Calculated properties

With HSE06, we obtain for Nb3 O13 Pb4 Sc1 (R3m, rhombohedral) a calculated minimum vertical gap between the valence and conduction bands of 3.22 eV. Calculations on O3 Rb2 Ti1 (Cmce, orthorhombic) with HSE06 yield a calculated minimum vertical gap between the valence and conduction bands of 5.64 eV and a calculated energy gap including spin-orbit interaction of 5.62 eV. Calculations on Gd2 Ge2 O7 (Fd-3m, cubic) with HSE06 yield a calculated minimum vertical gap between the valence and conduction bands of 5.01 eV and a calculated energy gap including spin-orbit interaction of 4.69 eV. Calculations on Gd3 N1 O5 Zr1 (Cmc21, orthorhombic) with HSE06 yield a calculated minimum vertical gap between the valence and conduction bands of 3.04 eV, a calculated energy gap including spin-orbit interaction of 3.03 eV, a calculated density of 7.53 g/cm³ and an E_compound − E_competing phases of 79 meV per atom. With HSE06, we obtain for Ag3 Gd1 Ir3 Li1 O32 S8 (P-1, triclinic) a calculated minimum vertical gap between the valence and conduction bands of 3.63 eV. With HSE06, we obtain for Li6 O7 Pb2 (P-1, triclinic) a calculated minimum vertical gap between the valence and conduction bands of 2.84 eV and a calculated energy gap including spin-orbit interaction of 2.82 eV. Calculations on Ni2 O7 V2 (P21/c, monoclinic) with HSE06 yield a calculated minimum vertical gap between the valence and conduction bands of 3.69 eV. With HSEsol, we obtain for Mg2 P2 Se6 (R-3, rhombohedral) a calculated minimum vertical gap between the valence and conduction bands of 2.99 eV, a calculated energy gap including spin-orbit interaction of 2.98 eV, a calculated density of 4.00 g/cm³ and an E_compound − E_competing phases of -95 meV per atom. With HSE06, we obtain for Al1 Ca1 Ge1 N3 (Cc, monoclinic) a calculated minimum vertical gap between the valence and conduction bands of 4.12 eV. With r2SCAN+rVV10, we obtain for As2 Ir2 Se1 Te1 (P21, monoclinic) a calculated minimum vertical gap between the valence and conduction bands of 1.61 eV. With HSE06, we obtain for Dy3ScS6 (Ia-3) (remark: 4f levels left out) a calculated minimum vertical gap between the valence and conduction bands of 2.99 eV and a calculated energy gap including spin-orbit interaction of 2.94 eV. With r2SCAN, we obtain for Cd1 O2 Rb2 (P2/c, monoclinic) a calculated minimum vertical gap between the valence and conduction bands of 1.78 eV. Calculations on Ni4 Sn4 Th3 Zr1 (P-43m, cubic) with HSE06 yield a calculated minimum vertical gap between the valence and conduction bands of 0.37 eV and a calculated energy gap including spin-orbit interaction of 0.00 eV. Calculations on Ca3 Co1 Na1 O6 (C2, monoclinic) with HSE06 yield a calculated minimum vertical gap between the valence and conduction bands of 1.78 eV. Calculations on Co1 F6 Mn1 Pb1 (R3, rhombohedral) with HSE06 yield a calculated minimum vertical gap between the valence and conduction bands of 4.67 eV, a calculated density of 5.20 g/cm³ and an E_compound − E_competing phases of 51 meV per atom. Calculations on Ba2 Ca1 I2 O2 (I4/mmm, tetragonal) with HSE06 yield a calculated minimum vertical gap between the valence and conduction bands of 4.59 eV. Calculations on Cu2 Hf1 K2 Te4 (P42/mcm, tetragonal) with HSE06 yield a calculated minimum vertical gap between the valence and conduction bands of 2.10 eV. With r2SCAN+U, we obtain for Ca3 O13 Sr2 V3 (P-6, hexagonal) a calculated minimum vertical gap between the valence and conduction bands of 2.56 eV. Calculations on MgSnF6 (P-31c) with HSE06 yield a calculated minimum vertical gap between the valence and conduction bands of 7.71 eV. With HSE06, we obtain for Ba1 Ge4 Se1 Sr2 (I4/mcm, tetragonal) a calculated minimum vertical gap between the valence and conduction bands of 0.88 eV and a calculated energy gap including spin-orbit interaction of 0.88 eV. With HSE06, we obtain for Be1 Cu2 S2 Se2 Si1 (P1, triclinic) a calculated minimum vertical gap between the valence and conduction bands of 2.76 eV, a calculated density of 4.39 g/cm³ and an E_compound − E_competing phases of 9 meV per atom. With BEEF-vdW, we obtain for pyrochlore Gd2Hf2O7 a calculated minimum vertical gap between the valence and conduction bands of 2.56 eV. Calculations on Ba1 Cu1 Ga1 Na2 Si3 (Pmn21, orthorhombic) with r2SCANh yield a calculated minimum vertical gap between the valence and conduction bands of 0.95 eV, a calculated energy gap including spin-orbit interaction of 0.87 eV, a calculated density of 3.52 g/cm³ and an E_compound − E_competing phases of 20 meV per atom. With HSE06, we obtain for O4 Ti1 Tl4 (P42/n, tetragonal) a calculated minimum vertical gap between the valence and conduction bands of 2.58 eV.